Calculated properties

Calculations on CaAuSi [P6̄m2] with PET-OMat-S (machine-learned potential) yield a mean atomic volume of 22.2 Å^3/atom.

Calculations on NiAuCu2 [R3m] with DFT-PBEsol yield an enthalpy of formation of 0.11 eV/atom.

With PET-MAD-S 1.6+D3(BJ) (machine-learned potential), we obtain for 1T-HfS2 [P-3m1] (+3.6% uniaxial strain along [1-100]) a mean atomic volume of 22.8 Å^3/atom.

With DFT-PBEsol, we obtain for Si₂CGe [P6₃mc] ((0001) in-plane biaxial strain of -1.5%) an electronic density of states near the Fermi level (within about 0.2 eV) of 0.246 states/eV per atom, an energy relative to the unstrained structure of 4.306 meV atom⁻¹ and a mean biaxial stress (tension positive) of -2.384 GPa.

Calculations on Ba₂N₂F [C2/c] with DFT-HSE06 yield a GH of 18.71 GPa, a polycrystalline Young's modulus (Hill) of 47.42 GPa, a VRH Poisson's ratio of 0.267, a longitudinal sound velocity vl (polycrystalline) of 3.332 km/s, a S-wave velocity of the polycrystalline material of 1.878 km/s and a θD^el of 228.6 K.

Calculations on Ba2CrNbS5O [I4mm] with DFT (LDA) (remark: not the ground state; doubtful: it includes the strain energy of another functional's geometry) yield an enthalpy of mixing ΔH_mix from the Fm3̄m end members Ba₂CrNbO₆ and Ba₂CrNbS₆ of 47.51 meV atom⁻¹.

With PET-OMAD-S (machine-learned potential), we obtain for CdHg₂Zn₂Te₅ [R3m] a B0 of 43 GPa.

With HSE06+BSE, we obtain for Mg₂SiO₄ (magnesium orthosilicate) [Fddd] a binding energy of the first direct exciton of 0.648 eV and a real part of the complex refractive index at 589 nm with excitonic effects of 1.741. As measured, Mg2SiO4 (forsterite) has a refractive index of 1.67 (at 589 nm, single value for birefringent crystal).